First-principles data

Compound  Space group  System  Functional  Remark  Average outward movement of the atoms coordinating the defect site [Å]  Maximum atomic displacement in the host lattice [Å]
AlGa$_{2}$As$_{3}$  No. 8  neutral As-on-Al antisite, 30-atom cell  GGA-PBEsol  -  0.121  0.140
ZnCdGe$_{2}$O$_{6}$  No. 146  neutral vacant Zn site, 40-atom cell  GGA-PBEsol  -  0.103  0.216
CrTaO$_{4}$ (chromium(III) tantalate)  No. 65  neutral Cr-on-Ta antisite, 24-atom cell  GGA-PBEsol  -  -0.001  0.112
PbNi$_{4}$CaSi$_{2}$  No. 187  neutral vacant Pb site, 32-atom cell  GGA-PBEsol  -  0.022  0.186
rutile GeO2  P42/mnm  neutral Ge vacancy, under -0.5% of biaxial strain in the (001) plane, 24-atom cell  GGA-PBEsol  -  0.071  0.093
ZrHf$_{2}$Se$_{3}$Te$_{3}$  No. 156  neutral vacant Te site (site 3 of 3), 36-atom cell  PBE+D3(BJ)  -  0.009  0.024
tetragonal iron monotelluride  -  neutral vacant Fe site, 32-atom cell  r2SCAN+rVV10  -  -0.036  0.155
Ir$_{2}$MgSi  No. 225  neutral Si-on-Ir antisite, 32-atom cell  r²SCAN  -  0.014  0.041
Hf$_{5}$C$_{2}$N$_{3}$  No. 12  neutral vacant Hf site (next to 6 C), 30-atom cell  GGA-PBEsol  -  0.099  0.099
AlGaSb$_{2}$  No. 156  neutral vacant Sb site (site 1 of 6), 36-atom cell  LDA  -  -0.557  0.950
BeTeO$_{4}$  No. 82  neutral vacant O site, 30-atom cell  r²SCAN  -  0.141  0.511
Ge$_{3}$As$_{4}$  No. 215  neutral vacant Ge site, 28-atom cell  GGA-PBE  -  -0.722  0.940
HgZnGa4S8  P1  neutral S vacancy (site 2 of 4), 28-atom cell  GGA-PBE  -  -0.116  0.443
Ta3WC2  P3m1  neutral C vacancy (next to 3 Ta and 3 W), 24-atom cell  GGA-PBEsol  -  0.002  0.041
MoReS2Te2  Imm2  neutral Te vacancy (next to 1 Mo and 2 Re), 24-atom cell  r²SCAN  -  0.062  0.110
Ti$_{2}$SiGe  No. 47  neutral Ge-on-Ti antisite (site 2 of 2), 32-atom cell  GGA-PBE  -  0.018  0.203
MoWSe$_{2}$Te$_{2}$  No. 187  neutral vacant Te site, 24-atom cell  rev-vdW-DF2  -  -0.095  0.126
paramelaconite (Cu$_{4}$O$_{3}$)  -  neutral vacant O site (site 1 of 2), 28-atom cell  GGA-PBE  -  -0.097  0.263
Mg6S5Se  P3m1  neutral S vacancy (site 2 of 5), 36-atom cell  GGA-PBEsol  -  -0.209  0.265
MoWSe$_{3}$Te  No. 156  neutral Mo-on-W antisite, 24-atom cell  PBE+D3(BJ)  -  -0.002  0.007
Pb$_{2}$CrO$_{5}$  No. 12  neutral Cr-on-Pb antisite (5-fold site), 32-atom cell  r²SCAN  -  -0.068  0.647
Ba$_{2}$FeNbO$_{6}$ (BFN)  No. 38  neutral vacant Ba site, 30-atom cell  GGA-PBE  not the ground state  0.031  0.476
SnSi5C6  P3m1  neutral Si vacancy (site 1 of 5), 48-atom cell  GGA-PBEsol  -  0.242  0.282
Al$_{2}$Zr$_{5}$C$_{3}$  No. 166  neutral vacant C site (site 2 of 2), 30-atom cell  GGA-PBEsol  -  0.061  0.066